First-principles data

Calculations on a neutral vacancy on the O sublattice (site 1 of 5) in K$_{2}$TaNbO$_{6}$ in Pm, no. 6 (supercell size: 30 atoms) with PBEsol (remark: doubtful) yield a M$_{tot}$ per cell of 0.499 μ_B and a largest atomic spin magnetic moment of 0.124 μ_B.
Calculations on P substituting for C in C in Fd-3m (1 in 54) with PBE+D3(BJ) (remark: doubtful) yield a M$_{tot}$ per cell of 0.070 μ_B and a largest atomic spin magnetic moment of 0.006 μ_B.
Calculations on a neutral vacancy on the Mg sublattice (site 3 of 3) in Mg$_{5}$ZnO$_{6}$ in Cmmm, no. 65 (supercell size: 24 atoms) with LAK yield a M$_{tot}$ per cell of 2 μ_B and a largest atomic spin magnetic moment of 0.247 μ_B.
With PBEsol, we obtain for Al incorporated on the Ge sublattice in Ge$_{2}$SiN$_{4}$ in I$\bar{4}$2d, no. 122 (1 out of 8) a M$_{tot}$ per cell of 0.999 μ_B and a largest atomic spin magnetic moment of 0.065 μ_B.
Calculations on a neutral vacancy on the Sb sublattice (next to 4 In) in In$_{3}$Ga$_{2}$As$_{3}$Sb$_{2}$ in Cm, no. 8 (supercell size: 30 atoms) with r2SCAN (remark: doubtful: the moment doesn't fit the electron count, so bands are partly filled on this k-mesh) yield a M$_{tot}$ per cell of 0.556 μ_B and a largest atomic spin magnetic moment of 0.064 μ_B.
With r²SCAN+D4, we obtain for Ga12SbTe8Se3 in P31m (middle pair) a M$_{tot}$ per cell of 0.000 μ_B and a largest atomic spin magnetic moment of 0.000 μ_B.
With PBE+D3, we obtain for P substituting for Se in In4TeSeS2 in P3m1 (under -1.5% of biaxial strain in the (0001) plane (on the ordered crystal's own axes), 1 in 4) (remark: doubtful: the moment doesn't fit the electron count, so bands are partly filled on this k-mesh) a M$_{tot}$ per cell of 0.745 μ_B and a largest atomic spin magnetic moment of 0.128 μ_B.
With RPBE, we obtain for a neutral Sb vacancy (site 3 of 3) in Al2AsSb in P1 (24-atom cell) (remark: doubtful) a M$_{tot}$ per cell of 0.418 μ_B and a largest atomic spin magnetic moment of 0.156 μ_B.
With r²SCAN+rVV10, we obtain for a neutral Cs interstitial in Cs$_{2}$GeCl$_{6}$ in Fm$\bar{3}$m, no. 225 (supercell size: 36 atoms) (remark: doubtful) a M$_{tot}$ per cell of 0.017 μ_B and a largest atomic spin magnetic moment of 0.005 μ_B.
Calculations on Cl substituting for O (4-fold site) in LaLuO3 in Pnma (8.33% Cl) with LDA (remark: doubtful) yield a M$_{tot}$ per cell of 0.000 μ_B and a largest atomic spin magnetic moment of 0.000 μ_B.
Calculations on a neutral H interstitial in Hf$_{3}$ZrS$_{8}$ in P$\bar{3}$m1, no. 164 (supercell size: 36 atoms) with PBE+D3(BJ) (remark: doubtful) yield a M$_{tot}$ per cell of 0.348 μ_B and a largest atomic spin magnetic moment of 0.056 μ_B.
With PBE, we obtain for a neutral vacancy on the As sublattice in In$_{4}$Sb$_{3}$As in P$\bar{4}$3m, no. 215 (supercell size: 32 atoms) (remark: doubtful) a M$_{tot}$ per cell of 0.495 μ_B and a largest atomic spin magnetic moment of 0.028 μ_B.
Calculations on Cd incorporated on the Ga sublattice (site 3 of 4) in Ga$_{4}$SeS$_{3}$ in P3m1, no. 156 (1 out of 16) with HSE06 (remark: doubtful) yield a M$_{tot}$ per cell of 0.500 μ_B and a largest atomic spin magnetic moment of 0.081 μ_B.
Calculations on Mg substituting for In in In2Ge2O7 in Fd-3m (1 in 8) with PBEsol yield a M$_{tot}$ per cell of 0.997 μ_B and a largest atomic spin magnetic moment of 0.070 μ_B.
With r²SCAN+rVV10, we obtain for Pb substituting for Ga (site 3 of 3) in Ga3Al4P7 in R3m (1 in 9) (remark: doubtful) a M$_{tot}$ per cell of 0.250 μ_B and a largest atomic spin magnetic moment of 0.027 μ_B.
With WC, we obtain for Ga incorporated on the Ti sublattice in tausonite (SrTiO$_{3}$) (1 out of 8) (remark: doubtful) a M$_{tot}$ per cell of 0.119 μ_B and a largest atomic spin magnetic moment of 0.011 μ_B.